Calculated properties

Calculations on the reaction RuCp2 → C10H9Ru* + H* (by C-H scission, and then H2O leaves to the gas, taking the surface's OH with it; RuCp2 = bis(cyclopentadienyl)ruthenium) on wurtzite-type CoO(0001) surface with a bridging OH coverage of 5.7 nm⁻² (model of the native oxide of Co) (1.40 nm² supercell, gas pressure 10 Pa) with transition-state theory on r²SCAN+rVV10 (remark: not checked against measurements) yield a Arrhenius activation energy of desorption of the gaseous product (250 °C) of 1.00 eV, a log10 of the prefactor of desorption of the gaseous product in s⁻¹ (250 °C) of 16.7 and a log10 of the rate constant of desorption of the gaseous product in s⁻¹ (250 °C) of 7.1.
Calculations on the reaction OH* + Si(OH)(OtBu)3 → C12H27O4Si* + H2O (Si(OH)(OtBu)3 = tris(tert-butoxy)(hydroxy)silane) on a-SiO2 (4.1 OH/nm²) (1.45 nm² supercell, gas pressure 10 Pa) with transition-state theory on ωB97M-V//r²SCAN+rVV10 (remark: not checked against measurements; one patch of a glass that a learned potential made; the slab has a lower form; with estimated vibrations) yield a Arrhenius activation energy of desorption of the gaseous product (250 °C) of 0.64 eV and a log10 of the rate constant of desorption of the gaseous product in s⁻¹ (250 °C) of 5.9.
With transition-state theory on rev-vdW-DF2//r²SCAN+rVV10, we obtain for the reaction C3H9OSi* + H2 → C3H10OSi + H* at a full inhibitor layer of (dimethylamino)trimethylsilane (bound by SiMe3(NMe2) + H* → SiC3H9* + C2H7N; 3.0 per nm²) on hydroxylated monoclinic ZrO2(-111) with 4.5 bridging OH nm⁻² (1.33 nm² supercell, gas pressure 10 Pa) (remark: r2SCAN+rVV10 missed its lab check on layers' densities and losses) a Arrhenius activation energy of desorption of the gaseous product (250 °C) of 0.85 eV and a log10 of the rate constant of desorption of the gaseous product in s⁻¹ (250 °C) of 9.8.
With transition-state theory on r²SCAN+rVV10, we obtain for the reaction [C5H6O2]H* + Hf(NEtMe)4 → [C5H6O2]Hf(NEtMe)3* + HNEtMe (Hf(NEtMe)4 = tetrakis(ethylmethylamido)hafnium) at a full inhibitor layer of acetylacetone (enol) (bound by Hacac → C5H7O2* + ½ H2; 2.5 per nm²) on clean Ru(0001) (1.57 nm² supercell, gas pressure 10 Pa) (remark: not checked against measurements; with estimated vibrations) a Arrhenius activation energy of desorption of the gaseous product (250 °C) of 0.86 eV, a log10 of the prefactor of desorption of the gaseous product in s⁻¹ (250 °C) of 16.1 and a log10 of the rate constant of desorption of the gaseous product in s⁻¹ (250 °C) of 7.9.
Calculations on the reaction N-H* + SiMe3(NMe2) → N-SiMe3* + HNMe2 (SiMe3(NMe2) = (dimethylamino)trimethylsilane) on aminated monoclinic HfO2(001), with 3.8 bridging NH2 and 3.8 bridging OH per nm² (1.06 nm² cell, gas at 10 Pa) with transition-state theory on optB88-vdW//r²SCAN+rVV10 (remark: not checked against measurements; the slab has a lower form) yield a Arrhenius activation energy of desorption of the gaseous product (250 °C) of 0.36 eV and a log10 of the rate constant of desorption of the gaseous product in s⁻¹ (250 °C) of 12.2.
With transition-state theory on r²SCAN+rVV10, we obtain for the reaction [C2H3O2]* + Mo(cht)(CO)3 → [C2H3O2]Mo(cht)(CO)2* + CO (Mo(cht)(CO)3 = tricarbonyl(cycloheptatriene)molybdenum) at a full inhibitor layer of acetic acid (bound by AcOH + NH2* → C2H3O2* + NH3; 4.3 per nm²), less one molecule per cell, on amorphous Si3N4 with surface densities of 4.3 NH2 and 4.3 NH per nm² (1.16 nm² supercell, gas pressure 10 Pa) (remark: not checked against measurements; its edge-sharing tetrahedra may be unusually reactive; one patch of a glass that a learned potential made; the separated products may be too high; the slab has a lower form; with estimated vibrations) a Arrhenius activation energy of desorption of the gaseous product (250 °C) of 0.71 eV, a log10 of the prefactor of desorption of the gaseous product in s⁻¹ (250 °C) of 13.6 and a log10 of the rate constant of desorption of the gaseous product in s⁻¹ (250 °C) of 6.8.
With transition-state theory on rev-vdW-DF2//r²SCAN+rVV10, we obtain for the reaction Mo(CO)6 → Mo(CO)5* + CO on AlN(0001) with 3/4 ML NH2 and 1/4 ML NH3 on the top-layer Al atoms (1.00 nm² supercell, gas pressure 10 Pa) (remark: not checked against measurements; the polar slab has an unscreened field) a Arrhenius activation energy of desorption of the gaseous product (250 °C) of 0.09 eV and a log10 of the rate constant of desorption of the gaseous product in s⁻¹ (250 °C) of 12.9.
With transition-state theory on HSE06-D3(BJ)//r²SCAN+rVV10, we obtain for the reaction O-H* + RuCpEt(CO)2 → O-Ru(C5H5)(CO)2* + C2H6 (RuCpEt(CO)2 = dicarbonyl(cyclopentadienyl)(ethyl)ruthenium) on amorphous TiO2 with 4.1 OH per nm² (1.46 nm² cell, gas at 10 Pa) (remark: not checked against measurements; one patch of a glass that a learned potential made) a Arrhenius activation energy of desorption of the gaseous product (250 °C) of 0.26 eV and a log10 of the rate constant of desorption of the gaseous product in s⁻¹ (250 °C) of 11.8.
With transition-state theory on optB88-vdW//r²SCAN+rVV10, we obtain for the reaction C4H9S* → C4H8 + SH* at a full inhibitor layer of butanethiol (bound by BuSH + OH* → C4H9S* + H2O; 4.1 per nm²) on OH-terminated a-MoO3 (4.1 OH/nm²) as a model for molybdenum native oxide (lateral cell area: 1.46 nm²) (remark: r2SCAN+rVV10 missed its lab check on layers' densities and losses; may be too low, as electrons probably enter the slab's coarsely sampled conduction band; one patch of a glass that a learned potential made) a Arrhenius activation energy of desorption of the gaseous product (250 °C) of 0.74 eV and a log10 of the rate constant of desorption of the gaseous product in s⁻¹ (250 °C) of 9.1.
With transition-state theory on r²SCAN+rVV10, we obtain for the reaction O-H* + Hf(OtBu)4 → O-Hf(OtBu)3* + tBuOH (Hf(OtBu)4 = tetrakis(tert-butoxo)hafnium) on Cu2O(100) with 5.6 bridging OH/nm² (model of native copper oxide) (1.43 nm² supercell, gas pressure 10 Pa) (remark: not checked against measurements) a Arrhenius activation energy of desorption of the gaseous product (250 °C) of 0.69 eV, a log10 of the prefactor of desorption of the gaseous product in s⁻¹ (250 °C) of 18.8 and a log10 of the rate constant of desorption of the gaseous product in s⁻¹ (250 °C) of 12.2.
With transition-state theory on ωB97M-V//r²SCAN+rVV10, we obtain for the reaction OH* + BuSH → SBu* + H2O (BuSH = butanethiol) on 2×1 reconstruction of Si(100) with one OH and one H coadsorbed on each dimer and OH at the same end of every dimer in a row (1.18 nm² supercell, gas pressure 10 Pa) (remark: not checked against measurements) a Arrhenius activation energy of desorption of the gaseous product (250 °C) of 0.42 eV and a log10 of the rate constant of desorption of the gaseous product in s⁻¹ (250 °C) of 11.9.
With transition-state theory on r²SCAN+rVV10, we obtain for the reaction O-H* + Hf(OiPr)4 → O-Hf(OiPr)3* + iPrOH (Hf(OiPr)4 = tetraisopropoxohafnium) on a-Al2O3 (7.2 OH/nm²) (2.22 nm² supercell, gas pressure 10 Pa) (remark: not checked against measurements; an upper limit; one patch of a glass that a learned potential made; the slab has a lower form) a Arrhenius activation energy of desorption of the gaseous product (250 °C) of 0.67 eV, a log10 of the prefactor of desorption of the gaseous product in s⁻¹ (250 °C) of 18.0 and a log10 of the rate constant of desorption of the gaseous product in s⁻¹ (250 °C) of 11.6.
With transition-state theory on ωB97M-V//r²SCAN+rVV10, we obtain for the reaction O-H* + RuCp2 → O-Ru(C5H5)* + CpH (RuCp2 = bis(cyclopentadienyl)ruthenium) on amorphous Ta2O5 with 4.7 OH per nm² (1.27 nm² cell, gas at 10 Pa) (remark: not checked against measurements; one patch of a glass that a learned potential made; the slab has a lower form) a Arrhenius activation energy of desorption of the gaseous product (250 °C) of 1.18 eV and a log10 of the rate constant of desorption of the gaseous product in s⁻¹ (250 °C) of 6.8.
Calculations on the reaction C2H3O2* + H2O → AcOH + OH* at a full inhibitor layer of acetic acid (bound by AcOH → C2H3O2* + ½ H2; 5.6 per nm²) on clean TiN(100) (1.78 nm² supercell, gas pressure 10 Pa) with transition-state theory on optB88-vdW//r²SCAN+rVV10 (remark: r2SCAN+rVV10 missed its lab check on layers' densities and losses) yield a Arrhenius activation energy of desorption of the gaseous product (250 °C) of 0.91 eV and a log10 of the rate constant of desorption of the gaseous product in s⁻¹ (250 °C) of 8.9.
Calculations on the reaction C4H9S* + H2O → BuSH + OH* at a full inhibitor layer of butanethiol (bound by BuSH + OH* → C4H9S* + H2O; 4.1 per nm²) on W native oxide, modeled as a-WO3 with 4.1 OH/nm² (1.46 nm² supercell, gas pressure 10 Pa) with transition-state theory on r²SCAN+rVV10 (remark: this method missed its lab check on layers' densities and losses; one patch of a glass that a learned potential made; with estimated vibrations) yield a Arrhenius activation energy of desorption of the gaseous product (250 °C) of 0.44 eV, a log10 of the prefactor of desorption of the gaseous product in s⁻¹ (250 °C) of 16.4 and a log10 of the rate constant of desorption of the gaseous product in s⁻¹ (250 °C) of 12.2.
With transition-state theory on rev-vdW-DF2//r²SCAN+rVV10, we obtain for the reaction [C4H3N]H* + MoCl5 → [C4H3N]MoCl4* + HCl at a full inhibitor layer of pyrrole (bound by pyrrole → C4H4N* + ½ H2; 4.7 per nm²) on clean W(110) (1.48 nm² supercell, gas pressure 10 Pa) (remark: not checked against measurements; each molecule is taken to wait as the bound ion; the separated products may be too high; with estimated vibrations) a Arrhenius activation energy of desorption of the gaseous product (400 °C) of 0.46 eV and a log10 of the rate constant of desorption of the gaseous product in s⁻¹ (400 °C) of 12.6.
With transition-state theory on optB88-vdW//r²SCAN+rVV10, we obtain for the reaction [O]* + Mo(CO)6 → [O]Mo(CO)5* + CO at a full inhibitor layer of pivalic acid (bound by tBuCOOH → C5H9O* + O* + ½ H2; 2.6 per nm²) on clean Mo(110) (1.54 nm² supercell, gas pressure 10 Pa) (remark: not checked against measurements; with estimated vibrations) a Arrhenius activation energy of desorption of the gaseous product (250 °C) of 1.35 eV and a log10 of the rate constant of desorption of the gaseous product in s⁻¹ (250 °C) of 6.0.
Calculations on the reaction [C6H6N]* + MoCl5 → Cl* + [C6H6N]MoCl4 at a full inhibitor layer of aniline (bound by aniline → C6H6N* + ½ H2; 4.3 per nm²) on bare NiAl(110) (0.92 nm² cell, gas at 10 Pa) with transition-state theory on rev-vdW-DF2//r²SCAN+rVV10 (remark: not checked against measurements; other bonds change too; with estimated vibrations) yield a Arrhenius activation energy of desorption of the gaseous product (400 °C) of 0.82 eV and a log10 of the rate constant of desorption of the gaseous product in s⁻¹ (400 °C) of 12.8.
Calculations on the reaction O-H* + Hf(NMe2)4 → O-Hf(NMe2)3* + HNMe2 (Hf(NMe2)4 = tetrakis(dimethylamido)hafnium) on a-InGaZnO4 (6.9 OH/nm²) (1.16 nm² supercell, gas pressure 10 Pa) with transition-state theory on HSE06-D3(BJ)//r²SCAN+rVV10 (remark: not checked against measurements; a lower, reacted state exists; one patch of a glass that a learned potential made; the slab has a lower form) yield a Arrhenius activation energy of desorption of the gaseous product (250 °C) of 0.68 eV and a log10 of the rate constant of desorption of the gaseous product in s⁻¹ (250 °C) of 12.1.
Calculations on the reaction OH* + BuSH → SBu* + H2O (BuSH = butanethiol) on hydroxylated h-La2O3(0001) with 10.0 OH nm⁻² (1.20 nm² supercell, gas pressure 10 Pa) with transition-state theory on HSE06-D3(BJ)//r²SCAN+rVV10 (remark: not checked against measurements; an upper limit; the slab has a lower form; the surface has many forms, and lower ones may exist) yield a Arrhenius activation energy of desorption of the gaseous product (250 °C) of 0.66 eV and a log10 of the rate constant of desorption of the gaseous product in s⁻¹ (250 °C) of 9.9.